Calculated properties

scalar-relativistic r²SCAN run on Zn–Kr pair (neutral atoms, isolated), lowest electronic state found, spin-unrestricted finished: number of spin-up minus spin-down electrons with the atoms 1.2 Å apart = 0.00, number of spin-up minus spin-down electrons with the atoms 1.3 Å apart = 0.00, number of spin-up minus spin-down electrons with the atoms 1.4 Å apart = 0.00, number of spin-up minus spin-down electrons with the atoms 1.5 Å apart = 0.00, number of spin-up minus spin-down electrons with the atoms 1.6 Å apart = 0.00, number of spin-up minus spin-down electrons with the atoms 1.8 Å apart = 0.00
HSE06 ΔSCF on r²SCAN+rVV10 geometries run on (2×1)-reconstructed Si(100) surface with one Si–OH and one Si–H per dimer, all Si–OH on the same side of the row, O atom (in a molecule with no bond to the surface; bonded to H and C; accepting an H bond from O, donating an H bond to O) of intact adsorbed MeOH, coverage 0.85 per nm² (remark: not checked against measurements) finished: shift in oxygen 1s binding energy from that of oxygen bonded to hydrogen and carbon in methanol vapour = -1.75 eV
scalar-relativistic ωB97M-V run on Ne–Ni pair (neutral atoms, isolated), lowest electronic state found, relative to the separate atoms (remark: not checked against measurements) finished: interaction energy at a separation of 0.15 Å = 9543.2 eV, interaction energy at a separation of 0.2 Å = 5418.4 eV, interaction energy at a separation of 0.25 Å = 3404.0 eV, interaction energy at a separation of 0.3 Å = 2301.5 eV, interaction energy at a separation of 0.35 Å = 1554.1 eV, interaction energy at a separation of 0.4 Å = 1063.3 eV
PW6B95-D3(BJ)//ωB97X-D3(BJ) run on the gas-phase ligand exchange Zn(C2H5)2 + BH3 → ZnH(C2H5) + BH2CH2CH3 (remark: not checked against measurements) finished: H(products) − H(reactants) at 298 K = -41.0 kJ/mol
PBE0-D3(BJ) run on gas-phase reaction NiMe2(cod) → NiMe(cod) + Me, cod: 1,5-cyclooctadiene finished: bond strength as the dissociation enthalpy at T = 298 K = 166.9 kJ/mol, reaction entropy ΔS_r (298 K, 1 bar) = 187 J/(mol K)
r²SCAN+rVV10 run on amorphous AlF3, reaction Al(CH3)2* + F* → Al vacancy + AlF(CH3)2(g) at a top Al atom (originally bonded to 5 F), 1.39 nm² cell (remark: not checked against measurements; a state may be metastable; one site of one small amorphous model) finished: desorption energy of the etching product = 3.18 eV
DFT-r2SCAN run on Ru vacancy in a stack of amorphous SiO2 between Ru(0001) electrodes with 1.1 more O per nm², 4.2 Å inside the electrode from interface 1, at a site bonded to 12 Ru, 10.5×10¹³ per cm² (remark: one site in one model) finished: closest Ru-Ru approach across the vacancy = 2.63 Å
HSE06 (partly with r²SCAN force constants) + T-matrix and Boltzmann transport run on wurtzite aluminum nitride, Cl on the N site (Cl_N), neutral, Cl relaxed off the site, averaged over directions (remark: the same calculation in r2SCAN missed its lab check; the change in the bonds probably reaches beyond the atoms calculated; rough, as it's largely extrapolated to long waves) finished: lattice thermal conductivity (LTC) with 1 × 10^21 defects/cm^3 at T = 300 K = 24.7 W m-1 K-1
r²SCAN ΔSCF on r²SCAN+rVV10 geometries run on bare W(110), O atom (in C5O5W; bonded to C, and to W of the surface) of reacted W(CO)6 (split into C5O5W (on W) and CO (on W)), coverage 0.88 per nm² (remark: its lab check passed, but had no case like this; other products may be lower) finished: binding energy of the O 1s photoemission line (zero at the Fermi level, calibrated using one measured line) = 530.84 eV
DFT-HSE06 run on fluorite calcium fluoride, vacancy-mediated Cl diffusion on the F sublattice, path: the lowest for long-range travel, charge +1 (remark: not checked against measurements) finished: lowest principal value of the elastic dipole difference, saddle point minus orientation-averaged ground state (positive = expansive) = -0.7 eV, second-largest eigenvalue of the migration dipole tensor P_sad − ⟨P_gs⟩, ground state averaged over its orientations, positive sign for dilation = 0.9 eV, ΔP_max, largest principal elastic dipole of the transition state after subtracting the orientation-averaged ground-state dipole (positive for dilatation of the crystal) = 6.2 eV
ωB97M-V/SMD//B3LYP-D4 with no outer waters run on the aqueous equilibrium [Zr(C2O4)(OH)2(H2O)3] + C2H2O4 ⇌ [Zr(C2O4)2(H2O)4] + H2O, ligand, in any protonation state: oxalate (remark: not checked against measurements, and ωB97M-V/SMD's mean absolute error on binding constants is 8.1 log units) finished: logarithm of the equilibrium constant (log_10 K) at 25 °C = 10.4, standard free energy of reaction (ΔG°_r, 25 °C) = -59.5 kJ/mol
rev-vdW-DF2 on r²SCAN+rVV10 geometries run on fluorosilicate glass (SiOF) with 7 atomic percent fluorine (model composition Si36F8O68), one Xe atom, at one cell's bottleneck, centred 2.28 Å from the nearest atom of the undisturbed glass, closest contact Xe to O 3.02 Å (remark: not checked against measurements; the glass is a bond-switching model) finished: percolation barrier for permeation through the glass, measured from the free gas = 1.02 eV, E_TS − E_min for diffusion (TS: highest point of the easiest path through the glass, min: lowest-energy site) = 1.38 eV
DFT-PBEsol run on Al0.75Sc0.25N in the zinc blende structure with magnesium occupying 18.8% of the cation sites and compensating vacancies at 6.25% of the nitrogen sites, stress-free, one quasi-random Al27Sc12Mg9N45 cell (remark: not checked against measurements) finished: a-axis lattice parameter = 4.584 Å
DFT-PBEsol run on diffusion of the Al self-interstitial along the metastable form of the Σ5 (310)[001] symmetric tilt grain boundary in θ-CuAl2 (remark: not checked against measurements; metastable, as the host can rebuild around the defect; the defect's lowest form includes an antisite, and might come apart; a path might leave an antisite behind; may depend on the cell's width) finished: activation energy for migration along [1-30] = 0.75 eV, lowest activation energy for migration along the boundary minus that in the bulk = -0.22 eV, migration barrier in the easiest direction minus the bulk's, plus the segregation energy = -1.61 eV
r²SCAN on r²SCAN+rVV10 geometries run on dried non-crystalline SiO2 with strained, surface-exposed Si and free OH at an areal density of 1.4 nm⁻², C atom (bonded to H, O and C) of intact adsorbed MeCHO, coverage 0.69 per nm² (remark: one small patch, and a learned potential made the glass; the surface is metastable, as it has a lower form; at best metastable, as a reacted form is lower) finished: atoms-in-molecules (AIM) charge on C in the ground state = 0.87 e
DD-r²SCAN run on 4H-SiC (space group P63mc), interstitial O, net spin 1 μB at charge +1 and 0 μB at charge 0, in a metastable form at charge 0 finished: (1+/0) charge transition level above the VBM = 0.79 eV, (1+/0) charge transition level below the CBM = 2.71 eV
DFT-PBEsol run on Al (aluminum) (space group Fm-3m, #225), in shear on (110) along [1-10], other stresses relaxed (remark: past the first instability in r2SCAN) finished: Cauchy shear stress at 21% shear strain = 5.30 GPa, Cauchy shear stress at 22.8% shear strain = 5.16 GPa, Cauchy shear stress at 24.5% shear strain = 4.39 GPa
rev-vdW-DF2 run on hydrogen abstraction from H2O* by acac*, yielding OH* and Hacac*, on Co(0001), Hacac: acetylacetone (enol), acac: acetylacetonate (remark: not checked against measurements) finished: surface reaction energy ΔE, each adsorbate in its own cell = 0.01 eV
r²SCAN+rVV10 run on a 3-atom Cu cluster on Cu(100), lowest form found, unreacted with the surface (remark: this method missed its lab check) finished: island binding energy per atom with respect to well-separated adatoms (> 0 if bound) = 0.27 eV, detachment energy of one atom to an isolated adatom = 0.44 eV, formation energy per metal atom (reference: bulk metal) = 0.46 eV, cohesive energy per atom of the adsorbed cluster, including its bonding to the surface, vs. free atoms (positive = bound) = 3.68 eV
DD-r²SCAN run on m-hafnium oxide, As on the O site (As_O), on the O site with 3 Hf neighbours at a mean 2.08 Å, net spin 1 μB at charge 0 and 0 μB at charge -1 (remark: one charge is never the lowest (negative U); such values missed their lab check) finished: lattice relaxation energy in charge state 0, starting from the relaxed structure of charge state -1 = 0.94 eV, S_HR in charge state 0, from the geometry of charge state -1 = 25, effective phonon energy ħΩ in charge state 0, along the 0/-1 configuration coordinate = 31 meV, lattice relaxation energy in charge state -1, starting from the relaxed structure of charge state 0 = 0.97 eV, S_HR in charge state -1, from the geometry of charge state 0 = 25, effective phonon energy ħΩ in charge state -1, along the 0/-1 configuration coordinate = 32 meV
transition-state theory on r²SCAN+rVV10 (no better than guessing on published processes) run on bare Ru(0001) as against amorphous Al2O3 with 7.2 × 10¹⁴ OH/cm², initial uptake of tricarbonyl(trimethylenemethane)ruthenium after the inhibitor bis(dimethylamino)dimethylsilane (100 Pa; a layer with a one-molecule gap in each cell wherever it stays), precursor at 10 Pa (remark: this method missed its lab check on sticking probabilities; first steps on ideal surfaces, not a film's selectivity; one patch of a glass that a learned potential made; the limits are for a further step that takes 1 s or no time; the slab has a lower form; this approach missed its lab check on selectivity; uptake on Ru(0001) may be too high) finished: lower limit of log10 of the uptake-rate ratio Ru(0001)/Al2O3 at 150 °C = 5.5, upper bound on log10 of the uptake-rate ratio, Ru(0001) to Al2O3, at 150 °C = 15.3
ωB97M-V//ωB97X-D3(BJ) run on gas-phase dissociative ionization e⁻ + WF6(SMe2) → WF5(SMe2) + F⁺ + 2 e⁻ (remark: not checked against measurements) finished: thermodynamic energy threshold E_thr at 0 K = 21.21 eV
r²SCAN+rVV10 run on H-covered Si(001)-2×1, with one P atom as the first atom's partner in its dimer, reaction H* + H* → H2(g) (recombinative desorption) at neighbouring atoms of two dimers in one row (Si-H and Si-H), no H on P, 2.36 nm² cell finished: ZPE correction to the barrier = -0.10 eV, ΔZPE of reaction (to separated products) = -0.16 eV
RPBE//rev-vdW-DF2 run on Ni2Al3 (space group P-3m1, #164), (0001) slab, outer planes as cut: Ni/Al/Ni/Al at depths of 0.0/0.7/1.4/2.4 Å, axes: 4.0 × 4.0 × 4.9 Å (remark: not checked against measurements) finished: γ_surf (at mid-range chemical potentials) = 2.50 J/m^2